With HISS, we obtain for ordered Mg0.5Zn0.5Se in R-3m, No. 166 a bulk modulus of 75 GPa.
Calculations on ordered Mg0.2Zn0.8S in I-4m2, No. 119 with GGA-PBEsol yield a bulk modulus of 74 GPa.
Calculations on Mo2Co3Cu in P-6m2, No. 187 with GGA-PBEsol (remark: doubtful) yield a bulk modulus of 229 GPa.
Calculations on LaAg2Al3 in P6/mmm, No. 191 with PET-OMAD-S (machine-learned potential) yield a bulk modulus of 82 GPa.
Calculations on Cd5HgS4Te2 in P1, No. 1 with GGA-PBEsol yield a bulk modulus of 53 GPa.
Calculations on Sn2SiGe4C in Cm, No. 8 with GGA-PBEsol yield a bulk modulus of 73 GPa.
With SevenNet-0 (machine-learned potential), we obtain for Mg3CdO4 in P4/nmm a bulk modulus of 155 GPa.
With GGA-PBEsol, we obtain for Y2ZrNiCu2Al3 in Amm2, No. 38 a bulk modulus of 104 GPa.
With r²SCAN, we obtain for ordered CaCuSi0.5Ge0.5 in P-6m2, No. 187 a bulk modulus of 64 GPa.
Calculations on L12 PtCo3 with WC yield a bulk modulus of 249 GPa.
With SevenNet-0 (machine-learned potential), we obtain for TlSiO3 in P-31m a bulk modulus of 70 GPa.
With PET-OMAD-S (machine-learned potential), we obtain for YCuS2 in P3m1 a bulk modulus of 82 GPa.
Calculations on NbAl5 in P6322, No. 182 with GGA-PBEsol yield a bulk modulus of 110 GPa.
Calculations on NaAgGe2H6 in Pm, No. 6 with PET-OMat-S (machine-learned potential) yield a bulk modulus of 11 GPa.
With PET-OMat-S (machine-learned potential), we obtain for Rh3PtAl4 in Pmmm a bulk modulus of 187 GPa.
Calculations on Sn4AsBr5 in C2/m, No. 12 with PET-OMat-S (machine-learned potential) yield a bulk modulus of 11 GPa.
Calculations on ScAlSi2O7 in C2, No. 5 with MACE-MPA-0 (machine-learned potential) yield a bulk modulus of 167 GPa.
Calculations on CaCd2ZnS4 in R3m with PET-MAD-S 1.6 (machine-learned potential) (remark: doubtful: the cell is unstable against strain in DFT) yield a bulk modulus of 56 GPa.
Calculations on V4AuAlC2 in P-6m2, No. 187 with PET-OMat-S (machine-learned potential) yield a bulk modulus of 168 GPa.
With Stillinger-Weber (force field), we obtain for Cd7S6Se in R3m, No. 160 a bulk modulus of 60 GPa.
Calculations on Ga2AlBSb4 in P-42m with GGA-PBEsol yield a bulk modulus of 61 GPa.
With SevenNet-l3i5 (machine-learned potential), we obtain for Ag4Pt2GaGe in P-6m2, No. 187 a bulk modulus of 106 GPa.
Calculations on Cd2HgSeTe2 in C2, No. 5 with GGA-PBEsol yield a bulk modulus of 38 GPa.
With GGA-PBEsol, we obtain for Al3AsSb2 in Imm2, No. 44 a bulk modulus of 59 GPa.
With PET-OMat-S (machine-learned potential), we obtain for MgCdZnTeSe2 in Pm, No. 6 a bulk modulus of 43 GPa.
With PET-OMat-S (machine-learned potential), we obtain for Au2ZnGeTe4 in I-4, No. 82 a bulk modulus of 44 GPa.
Calculations on cubic perovskite MgTlF3 with AFQMC yield a bulk modulus of 76 GPa.
With PET-OMat-S (machine-learned potential), we obtain for Y4BNS2 in P2/m, No. 10 a bulk modulus of 98 GPa.
Calculations on Sc6PtAuIn4 in I4/mmm, No. 139 with GGA-PBEsol yield a bulk modulus of 84 GPa.
Calculations on NaSrAs in F-43m, No. 216 with GGA-PBEsol yield a bulk modulus of 32 GPa.
With GGA-PBEsol, we obtain for Ta6CuSn in Pm-3, No. 200 a bulk modulus of 195 GPa.
With GGA-PBEsol, we obtain for Ca4PoTe3 in Pm-3m, No. 221 a bulk modulus of 39 GPa.